Simulation summary

2H-WS2:Tc (P63/mmc, [Tc] = 7.7×10²⁰ cm⁻³, 4.17% of W sites), bulk, supercell with neutral dopants, fixed undoped r2SCAN+rVV10 lattice, Wyckoff site symmetry mm2, spin-orbit coupling omitted
functional: LAK on r2SCAN+rVV10 geometries
remark: not checked against measurements; another form is close in energy, and other methods may prefer it
magnetic moment per impurity atom: 1 Bohr magnetons
spin magnetic moment at the Tc site: 0.49 Bohr magnetons
spin magnetic moment on the atoms coordinating Tc: 0.11 Bohr magnetons

α-cristobalite SiO2(101) with a single-silanol density of 4.9 nm⁻², band of the O-H stretch of weakly hydrogen-bonded OH bonded to Si (one mode per cell) at the reacting site after the step O-H* + Hf(OiPr)4 → O-Hf(OiPr)3* + iPrOH, supercell cross-section 1.6 nm²
functional: rev-vdW-DF2
remark: the product may have lower forms
average length of the bonds undergoing the stretching vibration: 0.977 Å

Ti5Si3 [P63/mcm], La on Si's site
functional: RPBE on r2SCAN geometries
remark: not checked against measurements
solution energy of La relative to bulk La and bulk Si: 5.44 eV

Al(111) (clean surface), ordered monolayer of the carboxylic acid C9H18O2 (R-COOH → RCOO* + ½ H2, R = octyl), 4.15 × 10¹⁴ molecules/cm², 2 per cell
functional: rev-vdW-DF2
remark: not checked against measurements
substrate work function before coating: 4.23 eV

S diffusion from a deeper to a shallower site at Si/Ti-terminated TiSi(210), axes b < c < a, 1.0 S atoms/nm², from its most stable site up to 2.15 Å deep to that on the surface
functional: BEEF-vdW on rescaled rev-vdW-DF2 geometries
remark: not checked against measurements; metastable, as a structure with a displaced host atom lies over 1 eV lower; the saddle leads to a state with a displaced host atom
zero-point-exclusive overall barrier height: 0.20 eV

Si–N bond cleavage by H3PO4 together with H3O⁺ in the silicon nitride cluster model Si(NH2)2F-N(SiH3)2 in aqueous solution, 3 additional explicit water molecules, 1 M preassociated etchant, associative pathway
functional: ωB97M-V/SMD//B3LYP-D4
remark: this method missed its lab check
electronic energy of the entrance-channel complex relative to the separated-reactant asymptote: -77.5 kJ/mol
relative electronic energy of the first intermediate (adduct, separated reactants = 0): -115.7 kJ/mol
TS2 electronic energy (H transfer, vs. free reactants): -108.4 kJ/mol
Eel(INT2, adduct) − Eel(separated reactants): -155.8 kJ/mol
ΔE_elec of the adduct intermediate Int3 vs. separated reactants: -185.3 kJ/mol
ΔEel(TS4, H transfer) vs. separated reactants: -169.8 kJ/mol

Pt(111) (clean surface), ordered monolayer of the thiol C11H24OS (R-SH → RS* + ½ H2, R = 11-hydroxyundecyl), 3.75 × 10¹⁴ molecules/cm², 1 per cell
functional: BEEF-vdW on rev-vdW-DF2 geometries
remark: this kind of calculation missed its lab check; such changes were mostly too negative
work function shift ΔΦ on coating: -2.06 eV

wurtzite GaN, technetium dopant on a gallium site, charge +2, spin 1, about C3v symmetry, nucleus: Ga with 4 N at 1.94 to 1.95 Å, 5.24 Å from the atom with the most spin
functional: PBEsol on HSE06 geometries
remark: the isotropic part lacks core polarization
Fermi contact term for ⁶⁹Ga: -1.35 MHz
⁶⁹Ga anisotropic hyperfine parameter b (A∥ = a + 2b): 0.15 MHz

Th substituting for Ir at the Σ9 (221)[1-10] symmetric tilt grain boundary in fcc Ir, 0.45 nm² of GB area per Th atom, stretched perpendicular to the GB plane at 0 K, in-plane lattice parameters fixed, bicrystal of 76 sites, 5.4 Å minimum width, GBs 13 Å apart, strain measured from the undoped bicrystal length, tension taken as positive
functional: GGA-PBEsol
remark: a rearranged structure's, as it has already given way in part
stress along the loading direction at 9% strain: 18.2 GPa
stress along the loading direction at 12% strain: 19.3 GPa
stress along the loading direction at 15% strain: 23.3 GPa
stress along the loading direction at 15.75% strain: 23.7 GPa
stress along the loading direction at 16.5% strain: 23.2 GPa

a-GaZnO (Ga:Zn = 5:1), O atom (neighbours Ga at 1.83 Å (which has 4 O), Zn at 1.91 Å (4 O), Ga at 1.91 Å (5 O)), non-defective cell, melt-quench realization 3
functional: r²SCAN
remark: not checked against measurements; a learned potential made the glass
ΔEB(O 1s, initial state) with respect to the pristine-film O average: -0.27 eV

Lu-doped polar orthorhombic Hf0.5Zr0.5O2 (Pca2₁) with Lu on 6.25% of cation sites and charge-compensating vacancies on 1.56% of O sites, (001) epitaxial film, 0% biaxial strain, alloy modeled by one Hf15Zr15Lu2O63 SQS, polarization reversal of 32 formula units along the lowest path found without constraints
functional: r2SCAN+rVV10
remark: not checked against measurements; the path passes a structure below both polar states
barrier height for polarization switching: 33.5 meV per formula unit

4H-SiC, defect pair of an oxygen interstitial and a carbon interstitial, total magnetization (μB): 0 for q = 0, 1 for q = -1, metastable minimum for q = 0
functional: r²SCAN
remark: such values missed their lab check
reorganization energy in charge state 0, from the optimized geometry of charge state -1: 0.43 eV
Huang–Rhys factor in charge state 0, starting from the geometry of charge state -1: 5.4
effective phonon energy ħΩ in charge state 0, along the 0/-1 configuration coordinate: 74 meV
reorganization energy in charge state -1, from the optimized geometry of charge state 0: 0.45 eV
Huang–Rhys factor in charge state -1, starting from the geometry of charge state 0: 5.4
effective phonon energy ħΩ in charge state -1, along the 0/-1 configuration coordinate: 77 meV

isolated slab with 6 metal-atom layers built from bulk antipolar Pbca ZrO2 in the (001) orientation, indexed with a = 10.1 Å, b = 5.3 Å, c = 5.1 Å, no adsorbates, Gd-doped in the first cation layer, 2 Gd on Zr sites and 1 O vacancy per 53 Å² cell
functional: one-shot HSE06 on r2SCAN+rVV10 orbitals and geometries
remark: the same calculation in r2SCAN+rVV10 missed its lab check; includes a lasting rearrangement of the host; the doped film is only metastable with the dopants in the middle; includes a rearrangement of a face with the dopants in the middle
ΔE_seg with respect to the film centre (negative favours segregation): -0.498 eV per Gd

*CH3CH(CH3)NCCH3 → *CH3C(CH3)NCCH3 + *H on Ni2Al3(10-11) (Al-terminated)
functional: RPBE//rev-vdW-DF2
activation energy from the adsorbed reactant: 1.15 eV

amorphous In-Zn oxide (In:Zn = 1:5), O atom (bonded to 1 In and 3 Zn; to 1 In and 2 Zn without the defect; 3.02 Å from the defect) at interstitial H (charge -1; as a hydroxyl; nearest metals Zn at 2.5 Å, Zn at 2.6 Å, Zn at 2.6 Å, Zn at 2.7 Å and In at 2.7 Å)
functional: LAK on r2SCAN geometries
remark: such values missed their lab check; a learned potential made the glass; it may ionize in a larger cell; metals trap two of the electrons, and in HSE06 such forms are almost never as stable as charge +1; includes a lasting rearrangement of the glass
oxygen-17 quadrupolar coupling C_Q: 1.62 MHz

Si(100)-2×1 slab with the dangling bond of every dimer atom saturated by one H, reaction Si-H* + Sn(iPr)(NMe2)3 → Si-Sn(iPr)(NMe2)2* + HNMe2 (ligand exchange on a hydrogen-ended surface), slab area 1.18 nm² per cell
functional: HSE06-D3(BJ)//r2SCAN+rVV10 with a ωB97M-V cluster correction
remark: not checked against measurements
barrier height ΔE‡ referenced to the adsorbed reactant state: 0.60 eV
ΔE‡ relative to separated reactants: -0.15 eV
backward activation energy from the adsorbed product complex: 0.35 eV

a-InGaO (In:Ga = 1:1), O atom (bonded to 2 In and 1 Ga; 2.90 Å from the defect) at an O vacancy holding one H (charge +1; as H on metal; the missing O was bonded to 2 In and 2 Ga; nearest metals Ga at 2.1 Å, In at 2.2 Å, Ga at 2.4 Å, In at 2.9 Å and In at 3.4 Å)
functional: r²SCAN
remark: such values missed their lab check; a learned potential made the glass; the structure isn't a minimum in HSE06
oxygen-17 quadrupolar coupling C_Q: 5.82 MHz
EFG asymmetry parameter η: 0.40

a single Zr adatom at a B step (with a triangular microfacet) of Rh(111)
functional: transition-state theory on RPBE with PBEsol's prefactor
remark: the same calculation in r2SCAN+rVV10 missed its lab check on barriers; the prefactor is assumed, and may be tenfold off
interlayer mass-transport rate per path, exchange mechanism, downward, at 25 °C: 2.1e+08 s⁻¹
interlayer mass-transport rate per path, exchange mechanism, downward, at 100 °C: 1.3e+09 s⁻¹
interlayer mass-transport rate per path, exchange mechanism, downward, at 250 °C: 1.1e+10 s⁻¹
interlayer mass-transport rate per path, exchange mechanism, downward, at 400 °C: 3.6e+10 s⁻¹

polar o-phase (Pca21) ZrO2 (011) film with 8 layers of metal ions and vacuum on both sides, polar axis ∥ c, biaxial strain ε = -3%, uncapped
functional: r2SCAN on r2SCAN+rVV10 geometries
remark: not checked against measurements; includes the effect of the field from its faces' net charge; it may have no barrier to the lower form; only metastable
(E_slab − N·E_bulk)/(2A), with E_bulk at the same strain as the slab: 2.001 J/m²
energy with respect to strain-free monoclinic bulk (P21/c): 688.4 meV per cation

hydroxyl-covered monoclinic HfO2(-111) with OH densities of 2.3 nm⁻² (terminal) and 2.3 nm⁻² (bridging), O atom (in C5CrO5; bonded to C, and to Hf of the surface; one of 2 alike) of the adsorbed product of the step Cr(CO)6 → Cr(CO)5* + CO, surface coverage 0.76 nm⁻²
functional: r2SCAN ΔSCF on r2SCAN+rVV10 geometries
remark: its lab check passed, but had no case like this; the product may have lower forms
O 1s core-level shift excluding final-state screening, relative to the same line of the substrate: 2.74 eV

Mo(110), with half a layer of O in threefold hollows (2×1), N atom (in C9H17N2Zr; bonded to 2 C and Zr) of reacted ZrCp(NMe2)3 (split into C9H17N2Zr (on Mo and O) and C2H6N (on Mo)), coverage 0.89 per nm²
functional: RPBE ΔSCF on r2SCAN+rVV10 geometries
remark: not checked against measurements; other products may be lower
core-level N 1s binding-energy shift (relative to N bonded to 2 C and Zr in gaseous ZrCp(NMe2)3, a mean over 3 such atoms, after adding the adsorbate-free surface's work function): 0.10 eV

(Ca, Ge) co-doped layered hexagonal AlN with 16.7% Ca and 16.7% Ge on the cation sites, layers held flat, zero pressure, one Al32Ca8Ge8N48 SQS
functional: r2SCAN+rVV10
volume per cation site: 21.73 Å3
ratio of lattice constants c/a: 1.277

Mo at the Σ3 (112)[1-10] symmetric tilt grain boundary in fcc Cu, substituting on the most open Cu site, one solute atom per 0.63 nm²
functional: r²SCAN
remark: this method missed its lab check
E_seg relative to a substitutional site in bulk Cu (negative if bound): -0.22 eV

Cd-doped layered hexagonal ZnS (33.3% of cation sites, layers held flat), zero pressure, one Zn32Cd16S48 SQS
functional: r²SCAN
remark: not checked against measurements
unit-cell dimension a: 4.083 Å
c-axis length: 5.920 Å